First-principles data

Within r²SCAN+rVV10, a two-dimensional structure of manganese disulfide (MnS₂) (No. 186) (4-layer slab) is found to have a total magnetic moment per atom of 1.00 μ_B/atom. The (010) surface of Ag₂MnCr₂S₆ (No. 12) (15.4 Å thick film) was studied in PBEsol+DMFT, where its calculated electronic band gap equals 0.59 eV. A two-dimensional structure of Hf₃S₄Se₂ (No. 157) (1-layer-thick film) was studied in HSEsol (remark: doubtful), where its ionisation energy equals 6.57 eV. Within LDA, the (001) surface of ordered LiTe₀.₅S₁.₅ (No. 14) (7.7 Å thick film) is found to have an EA of 4.56 eV. A neutral antimony vacancy defect (Vac_Sb) (site 4 of 5) in InSb₅Te₉ (No. 156) (supercell size: 45 atoms, reference: pure elements) was studied in LDA, where its energy of formation equals 1.58 eV. A magnesium atom occupying a zinc lattice site (Mg_Zn) in RhPt₃Zn₄ (No. 123) (1-in-16 replacement) was studied in r²SCAN+SOC (remark: doubtful: it includes the strain energy of another functional's geometry), where its substitution energy E_sub equals -0.50 eV. Within HSE06, Mg₄Al₇Ge (No. 5) (middle dopant pair) is found to have a mean density of states in a window of roughly ±0.4 eV centred on EF of 0.378 states/eV per atom. Within PBEsol, Mo₄GaGeC₂ (No. 187) is found to have a ΔHf of -0.18 eV atom⁻¹. The (100) surface of YInSe3 (P21/m) (13.9 Å film) was studied in LDA (remark: doubtful: it includes the strain energy of another functional's geometry), where its surface energy equals 0.25 J m⁻². Sc4Rh2PtGa (R-3m) was studied in SG4, where its mean density of states in a window of roughly ±0.4 eV centred on EF equals 0.562 states/eV per atom. The (110) surface of Zr₂CoGa (No. 11) (9.1 Å thick film) was studied in MVS, where its mean density of states in a window of roughly ±0.2 eV centred on EF equals 0.884 states/eV per atom. Within PBEsol, the (101̄0) surface of VAu₃ (No. 194) (9.9 Å thick film) (remark: not the ground state) is found to have an E_vac − EF of 5.05 eV. Within r²SCAN+D3(BJ)-ATM, a neutral tantalum vacancy defect (Vac_Ta) (site 2 of 2) in Ta₂Nb₂MoSe₁₀ (No. 160) (supercell size: 45 atoms, reference: pure elements) (remark: doubtful: it includes the strain energy of another functional's geometry) is found to have an energy of formation of 4.58 eV. Within SG4, a neutral oxygen interstitial (Oᵢ) in indium phosphide (InP) (supercell of 32 atoms) is found to have a calculated widest gap in the density of states around EF of 0.556 eV and a calculated gap between the highest occupied and lowest unoccupied levels of 0.556 eV. As measured, undoped InP (zincblende, F-43m) has a band gap of 1.34 eV (300 K, direct). A thin (101̄0)-oriented layer of Ca₂MgIn₆ (roughly 11 angstroms thick, using the ordered phase's crystallographic axes) was studied in r2SCAN, where its mean density of states in a window of roughly ±0.2 eV centred on EF equals 0.372 states/eV per atom. Within r²SCAN+rVV10, Mn₃B₂O₆ (No. 58) (remark: not the ground state) is found to have a maximum local spin moment of 4.416 μ_B. Within optB88-vdW, the (110) surface of MnGaB (Cmmm) (11.1 Å film) is found to have an E_vac − EF of 4.49 eV. F substituting for N in V3Ga2N (P4132) (1 in 4) was studied in PBEsol+DMFT, where its max. long-lived d moment (PM state) equals 0.302 μ_B and its largest instantaneous d-electron local moment equals 1.880 μ_B. The (101̄0) surface of Nb₆C₅N (No. 162) (4.6 Å thick film) was studied in r2SCAN, where its mean nearest-neighbour distance equals 2.064 Å, its slab thickness between the outermost nuclei equals 3.047 Å and its minimum interatomic distance equals 2.024 Å. Within r2SCAN, Ni substituting for Pt in Pt2Si3 (P63/mmc) (1 in 16) is found to have an a-axis lattice constant of 3.893 Å, a c lattice constant of 11.97 Å, an average distance from the dopant site to its 8 nearest neighbors of 2.405 Å and a volumetric strain based on volume per atom of -1.183 %. Within rVV10, a two-dimensional structure of HfTeSe₄ (No. 12) (2-layer slab) (remark: doubtful) is found to have an electron effective mass of 0.14 m_0. The (001) surface of Ag₈Al₃ (No. 12) (10.1 Å thick film) was studied in HSE06, where its calculated electronic band gap equals 0.00 eV. The (010) surface of K₂PbSeTe (No. 11) (6.8 Å thick film) was studied in HSE06, where its ionisation energy equals 4.26 eV. The (010) surface of TaAu₅ (No. 38) (7.0 Å thick film) was studied in PBEsol, where its surface energy equals 1.42 J m⁻².